Computed values

HSE06-D3(BJ)//r2SCAN+rVV10 gives the etch step (*Ge)2GeH2 → the surface without it + GeH2(g) (GeH2 leaving; once the site has reacted with 1 H2) on (111) surface of germanium with every outermost atom terminated by a single hydrogen atom (1.25 nm² cell) (remark: r2SCAN+rVV10 missed its lab check on desorption; includes the relief of any strain from the step before) a reaction energy (to the separated products) of 3.63 eV.

HSE06-D3(BJ)//r2SCAN+rVV10 predicts that the etch step (*Ge)(*Si)(*SiF)GeF + F2(g) → (*Si)(*SiF)GeF2 + *GeF (F2 breaking the Ge-Ge back bond) on Si0.5Ge0.5(100)-(2×1), with one F on each dimer atom (at the Ge that starts bonded to F at 1.75, Si at 2.40, Si at 2.47 and Ge at 2.43 Å, whose 2.43 Å bond breaks, 1.22 nm² cell) (remark: not checked against measurements; one random arrangement of the alloy) has a reaction energy (from the separated reactants to the product) of -5.37 eV.

r2SCAN+rVV10//rev-vdW-DF2 predicts that the surface reaction Hf(NH3)Br4_ads → HfBr4_ads + NH3_ads at the Hf/N-terminated (100) surface of HfN (remark: this method puts whole depositions too far uphill) has a reaction energy (each species adsorbed separately) of 0.06 eV.

r2SCAN+rVV10 gives the etch step (*N)2(*NH)SiF + HCl(g) → (*N)(*NH)SiClF + *NH (HCl breaking the Si-N back bond (to *N)) on amorphous Si3N4 with 4.3 × 10¹⁴ F/cm² and 4.3 × 10¹⁴ NH/cm² (at the Si that starts bonded to F at 1.59, N at 1.69, N at 1.80 and N at 1.84 Å, whose 1.80 Å bond breaks, 1.16 nm² cell) (remark: not checked against measurements; a ligand bridges two atoms, which the equation doesn't show; its edge-sharing tetrahedra may be unusually reactive; one patch of a glass that a learned potential made; one site of one small amorphous model; the surface is metastable, as it has a lower form) a reaction energy (from the separated reactants to the product) of 0.15 eV.

rev-vdW-DF2 gives NiAl(100), Al-terminated: cyclo[CCHCHCHCH]* → CHCHCHCCH* (remark: not checked against measurements) a reaction energy (each species adsorbed separately) of -0.19 eV.

optB88-vdW//rev-vdW-DF2 predicts that the reaction Ti(CH3)Cl* → Ti(CH3)* + Cl* on Al-terminated Al3Ti(110) precovered with 5.7 Al(CH3) per nm² (1.4 nm² cell) (remark: this method puts whole depositions too far uphill; an adsorbed state may be short-lived; the layer has a lower arrangement that the search missed; the search may have missed a lower arrangement of the layer) has a reaction energy (each species adsorbed separately) of 0.16 eV.

optB88-vdW//rev-vdW-DF2 predicts that the reaction CCH2CHCCCHCHC* + O* → CCHCHCCCHCHC* + OH* on Ir(100) (remark: not checked against measurements) has a reaction energy (each species adsorbed separately) of -0.14 eV.

rev-vdW-DF2 predicts that the cyclo[C(CH2)CCHCHCH]* → cyclo[C(CH)CCHCHCH]* + H* step on ZrSi2(021) (Si termination, axes c < a < b) (remark: not checked against measurements) has a reaction energy (each species adsorbed separately) of -0.24 eV.

rev-vdW-DF2 on r2SCAN+rVV10 geometries predicts that the reaction Al-O + HF → Al-F + H-O of one molecule with one Al-O bond in amorphous-phase MgAl2O4 (at one 1.76 Å bond picked for a low transition state, with the attacked Al bonded to 4 O, and the leaving O to 2 Al and 1 Mg at angles of 109° and 151° to the bond) (remark: the same calculation in r2SCAN+rVV10 missed its lab check on reaction energies; a learned potential made the glass; other bonds change too; the search is unsure in glasses with a metal; the attacked bond doesn't fully break) has a reaction energy (from the free gas and the empty glass, negative if favourable) of -0.63 eV.

HSE06-D3(BJ)//r2SCAN+rVV10 with a ωB97M-V cluster correction gives the etch step (*O)2(*S)SiF + HF(g) + NH3(g) → (*O)2SiF2 + *SH + NH3(g) (HF breaking the Si-S back bond, with NH3 as the proton's relay; S in place of one of the site's O neighbours) on hydroxylated α-cristobalite SiO2(101) (4.9 OH/nm², single silanols) (1.63 nm² cell) (remark: not checked against measurements) a reaction energy (from the separated reactants to the separated products) of -0.13 eV, a reaction energy (from the separated reactants to the adsorbed products, before desorption) of -0.87 eV and a desorption energy of the gaseous product of 0.75 eV.

r2SCAN+rVV10 predicts that the reaction O-H* + AlEt3 → O-AlEt2* + C2H6 (first ligand exchange) on hydroxylated monoclinic ZrO2(-111), with 4.5 bridging OH per nm² (1.33 nm² cell) (remark: not checked against measurements) has a reaction energy (from the separated reactants to the separated products) of -3.43 eV, a reaction energy (from the separated reactants to the adsorbed products, before desorption) of -3.67 eV and a desorption energy of the gaseous product of 0.23 eV.

RPBE//rev-vdW-DF2 gives the reaction Cu(P(CH3)3)(acac)* + H* → Cu(P(CH3)3)* + Hacac* on Al/Cu-terminated θ-CuAl2(101) (Hacac: acetylacetone (enol), acac: acetylacetonate) (remark: this method puts whole depositions too far uphill) a reaction energy (each species adsorbed separately) of 0.13 eV.

r2SCAN+rVV10//rev-vdW-DF2 predicts that the surface reaction cyclo[C(O)CCH2CHCHCCHCH](ads) → cyclo[C(O)CCHCHCHCCHCH](ads) + H(ads) on Rh(100) (remark: not checked against measurements) has a reaction energy (each species adsorbed separately) of -0.11 eV.

RPBE//rev-vdW-DF2 gives the reaction SiI3OCH(CH3)2* → SiI2OCH(CH3)2* + I* on Si/Ti-terminated C54-TiSi2(131) (axes a < b < c) (remark: not checked against measurements; an adsorbate has partly split) a reaction energy (each species adsorbed separately) of -1.38 eV.

r2SCAN+rVV10 gives the etch step *GaBr + HBr(g) → *GaBr-Br + H (on 1 N), where Br is shared with Ga (HBr splitting its H-Br bond; once the site has reacted with 1 HBr) on bare GaN(10-10) (0.99 nm² cell) (remark: not checked against measurements; other bonds change too; the product isn't quite the equation's) a reaction energy (from the separated reactants to the product) of -2.76 eV.

rev-vdW-DF2 gives the fragmentation of adsorbed SiH4 into adsorbed SiH3 and one hydrogen adatom on the Si-terminated (112) face of tetragonal WSi2 with silicon predeposited at an areal density of 7.2 atoms/nm² (1.24 nm² cell) (remark: not checked against measurements; the surface itself rearranges; an adsorbed state may be short-lived) a reaction energy (each species adsorbed separately) of -0.81 eV.

r2SCAN on r2SCAN+rVV10 geometries predicts that the reaction Hf-O + NH3 → Hf-NH2 + H-O of one molecule with one Hf-O bond in amorphous-phase La2Hf2O7 (at one typical bond) (remark: the same calculation in r2SCAN+rVV10 missed its lab check on reaction energies; a learned potential made the glass; the search is unsure in glasses with a metal; the attacked bond doesn't fully break) has a reaction energy (from the free gas and the empty glass, negative if favourable) of 2.11 eV.

ωB97M-V//r2SCAN+rVV10 gives the ligand transfer F* + SiFCl3 → Cl* + SiF2Cl2, which hands Cl to a top Hf atom (originally bonded to 5 F and 3 O) on fluorinated monoclinic HfO2(-111) surface at a F coverage of 18.3 nm⁻² (1.31 nm² cell) (remark: not checked against measurements; other bonds change too; the product has a lower form; the starting site has a lower form; the surface is metastable, as it has a lower form) a reaction energy (from the separated reactants to the separated products) of 0.69 eV and a desorption energy of the gaseous product of 0.91 eV.

rev-vdW-DF2 predicts that Al(C2H5)I* → Al(C2H5)* + I* on the Al-terminated D0₂₃ ZrAl3(110) surface (remark: this method puts whole depositions too far uphill) has a reaction energy (each species adsorbed separately) of -0.13 eV.

r2SCAN on r2SCAN+rVV10 geometries gives the reaction Mg-O + HCl → Mg-Cl + H-O of one molecule with one Mg-O bond in amorphous MgSiO3 (lowest found in a search over such bonds) (remark: the same calculation in r2SCAN+rVV10 missed its lab check on reaction energies; a learned potential made the glass; the search is unsure in glasses with a metal; the attacked bond doesn't fully break) a reaction energy (from the free gas and the empty glass, negative if favourable) of -1.41 eV.

r2SCAN+rVV10 predicts that the reaction O-H* + O-La(OH)2* → (O)2La(OH)* + H2O (condensation; following O-H* + LaCp3 → O-La(C5H5)2* + CpH and then O-La(C5H5)2* + H2O → O-La(C5H5)(OH)* + CpH and then O-La(C5H5)(OH)* + H2O → O-La(OH)2* + CpH; the grafted La is bonded to one O and two OH of the surface) on hydroxylated hexagonal La2O3(0001), with 10.0 OH per nm² (1.20 nm² cell) (remark: not checked against measurements) has a reaction energy (to the separated products) of 1.60 eV, a reaction energy (to the separated products, at the best site found) of 1.38 eV, a reaction energy (to the adsorbed products, before desorption) of 0.57 eV and a desorption energy of the gaseous product of 1.03 eV.

PBE0-D3(BJ) on r2SCAN+rVV10 geometries predicts that the reaction Si-O + HCl → Si-Cl + H-O of one molecule with one Si-O bond in boron-doped amorphous silica (4 B per 15 Si, Si30B8O72 supercell) (at one 1.62 Å bond picked as typical, with the attacked Si bonded to 4 O, and the leaving O to 2 Si at an angle of 130° to the bond) (remark: the same calculation in r2SCAN+rVV10 missed its lab check on reaction energies; the glass is a bond-switching model) has a reaction energy (from the free gas and the empty glass, negative if favourable) of 0.77 eV.

RPBE//rev-vdW-DF2 predicts that the reaction SiH3CH3* → SiH2CH3* + H* on Si-terminated PtSi(011) (axes b < a < c) precovered with 6.3 Cl per nm² (1.58 nm² cell) (remark: not checked against measurements; the surface itself rearranges) has a reaction energy (each species adsorbed separately) of 0.74 eV.

r2SCAN+rVV10//rev-vdW-DF2 predicts that Al(N(CH3)2)3* + CuCl* → Al(N(CH3)2)3Cl* + Cu* on Al/Cu-terminated η2-CuAl(001), axes b < c < a (remark: this method puts whole depositions too far uphill) has a reaction energy (each species adsorbed separately) of 0.03 eV.